formula, method, remark, result
TiRu(110) (Pm-3m)/SrBi2O4(100) (C2/m), r²SCAN+rVV10 with HSE06 band edges, this method failed a lab check: a barrier's change between two metals on one substrate, electron barrier 0.187 eV; hole barrier 3.35 eV
Pd/BP(001) Schottky junction, r²SCAN with HSE06 band edges, this method failed a lab check: a barrier's change between two contacts on one III–V crystal; this method failed a lab check: a barrier's change between two nitrides or other such compounds on Si or Ge, electron barrier 1.50 eV; hole barrier 0.442 eV
BeO(10−10) covered by Sb(0001), r²SCAN+rVV10 with HSE06 band edges, -, electron barrier 5.14 eV
Fm-3m TiN(100) on Fm-3m Rb2O(100), r²SCAN+rVV10 with HSE06 band edges, this method failed a lab check: a barrier's change between two metals on one substrate, electron barrier 2.08 eV; hole barrier 0.663 eV
"Ti2O(0001) (P-3m1)/SiO2(001) (P41212), coincidence cell 4", r²SCAN+rVV10 with HSE06 band edges, this method failed a lab check: a barrier's change between two metals on one substrate, electron barrier 2.59 eV; hole barrier 4.97 eV
CrB(010) (Cmcm)/TiCoSb(100) (F-43m), r²SCAN+rVV10 with HSE06 band edges, this method failed a lab check: a barrier's change between two metals on one substrate, electron barrier 0.746 eV; hole barrier 0.654 eV
"As(0001) (R-3m)/WS2(0001) (P63/mmc), coincidence cell 2", r²SCAN+rVV10 with HSE06 band edges, this method failed a lab check: a barrier's change between two metals on one substrate, electron barrier 0.454 eV; hole barrier 1.05 eV
Fm-3m Ir(110) on Fddd Ag2SO4(111), r²SCAN+rVV10 with HSE06 band edges, this method failed a lab check: a barrier's change between two metals on one substrate, electron barrier 1.19 eV; hole barrier 1.97 eV
Au(100) (Fm-3m)/Hf2N2S(01-11) (P-3m1), r²SCAN+rVV10 with HSE06 band edges, this method failed a lab check: a barrier's change between two metals on one substrate, electron barrier 0.761 eV; hole barrier 0.989 eV
R-3m PtCoO2(01-12) on Cmcm CaSO4(100), r²SCAN+rVV10 with HSE06 band edges, this method failed a lab check: a barrier's change between two metals on one substrate, electron barrier 4.41 eV; hole barrier 3.81 eV
"NdHg(110) (Pm-3m)/KF(100) (Fm-3m), coincidence cell 2", r²SCAN+rVV10 with HSE06 band edges, this method failed a lab check: a barrier's change between two metals on one substrate; 4f levels left out, electron barrier 0.921 eV; hole barrier 7.48 eV
MgPd(110) (Pm-3m)/Gd2Sn2O7(110) (Fd-3m), r²SCAN+rVV10 with HSE06 band edges, this method failed a lab check: a barrier's change between two metals on one substrate; 4f levels left out, electron barrier 0.934 eV; hole barrier 3.62 eV